Computed values

r2SCAN+SOC run on Na₂BO₂(OH) (Pnma), p-type carriers finished: highest power factor over relaxation time (300 K) = 16 ×10¹⁰ W/(m K² s), highest power factor over relaxation time (600 K) = 25 ×10¹⁰ W/(m K² s), highest power factor over relaxation time (900 K) = 25 ×10¹⁰ W/(m K² s)
HSE06+SOC run on CdS (cadmium sulfide) (P6₃mc), n-type carriers finished: highest power factor over relaxation time (300 K) = 1.7 ×10¹⁰ W/(m K² s), highest power factor over relaxation time (600 K) = 4.6 ×10¹⁰ W/(m K² s), highest power factor over relaxation time (900 K) = 8.4 ×10¹⁰ W/(m K² s)
r2SCAN+SOC run on AgCO₂ (silver oxalate) (P2₁/c), n-type carriers finished: highest power factor over relaxation time (300 K) = 13 ×10¹⁰ W/(m K² s), highest power factor over relaxation time (600 K) = 25 ×10¹⁰ W/(m K² s), highest power factor over relaxation time (900 K) = 32 ×10¹⁰ W/(m K² s)
HSE06+SOC run on LaOBr (lanthanum oxybromide) (P4/nmm), n-type carriers finished: highest power factor over relaxation time (300 K) = 3.5 ×10¹⁰ W/(m K² s), highest power factor over relaxation time (600 K) = 9.6 ×10¹⁰ W/(m K² s), highest power factor over relaxation time (900 K) = 17 ×10¹⁰ W/(m K² s)
r2SCAN+SOC run on Cu₂BeSiTe₄ (I4̄2m), n-type carriers (remark: The undoped crystal's own electrons and holes change the coefficient by 10 μV/K or more up to 10¹⁸ per cm³ at 300 K, up to 10¹⁹ at 600 K and up to 10²⁰ at 900 K, and the second set's often at heavier doping and lower temperature too. Those values hang on the gap, and on giving electrons and holes the same relaxation time. r2SCAN usually makes a gap too narrow. HSE06 gives these bands a gap of 0.64 eV) finished: highest power factor over relaxation time (with a coefficient of at least 100 microvolt per K, 300 K) = 4.3 ×10¹⁰ W/(m K² s), highest power factor over relaxation time (with a coefficient of at least 100 microvolt per K, 600 K) = 17 ×10¹⁰ W/(m K² s)
r2SCAN+SOC run on MgCd₂O₃ (P3̄m1), p-type carriers (remark: The undoped crystal's own electrons and holes change the coefficient by 10 μV/K or more up to 10¹⁸ per cm³ at 900 K, and the second set's often at heavier doping and lower temperature too. Those values hang on the gap, and on giving electrons and holes the same relaxation time. r2SCAN usually makes a gap too narrow. HSE06 gives these bands a gap of 2.08 eV) finished: highest power factor over relaxation time (300 K) = 84 ×10¹⁰ W/(m K² s), highest power factor over relaxation time (600 K) = 130 ×10¹⁰ W/(m K² s), highest power factor over relaxation time (900 K) = 150 ×10¹⁰ W/(m K² s)
r2SCAN+SOC run on Ca₂PtSnO₆ (P2₁/c), p-type carriers finished: highest power factor over relaxation time (300 K) = 6.4 ×10¹⁰ W/(m K² s), highest power factor over relaxation time (600 K) = 14 ×10¹⁰ W/(m K² s), highest power factor over relaxation time (900 K) = 16 ×10¹⁰ W/(m K² s)
r2SCAN+SOC run on SeS (selenium monosulfide) (P1), n-type carriers finished: highest power factor over relaxation time (with a coefficient of at least 100 microvolt per K, 300 K) = 12 ×10¹⁰ W/(m K² s)
HSE06+SOC run on Sr₃Si₂P₄ (C2/c), p-type carriers finished: highest power factor over relaxation time (300 K) = 9.2 ×10¹⁰ W/(m K² s), highest power factor over relaxation time (600 K) = 17 ×10¹⁰ W/(m K² s), highest power factor over relaxation time (900 K) = 23 ×10¹⁰ W/(m K² s)
HSE06+SOC run on Ti₃O₃N₂ (Cm), n-type carriers finished: highest power factor over relaxation time (300 K) = 9.1 ×10¹⁰ W/(m K² s), highest power factor over relaxation time (600 K) = 20 ×10¹⁰ W/(m K² s), highest power factor over relaxation time (900 K) = 28 ×10¹⁰ W/(m K² s)
HSE06+SOC run on Cd₂ZnO₃ (Imm2), n-type carriers finished: highest power factor over relaxation time (300 K) = 1.7 ×10¹⁰ W/(m K² s), highest power factor over relaxation time (600 K) = 4.6 ×10¹⁰ W/(m K² s), highest power factor over relaxation time (900 K) = 8.5 ×10¹⁰ W/(m K² s)
HSE06+SOC run on Ba₆BiP₃ (P2₁/m), n-type carriers finished: highest power factor over relaxation time (with a coefficient of at least 100 microvolt per K, 300 K) = 5.8 ×10¹⁰ W/(m K² s)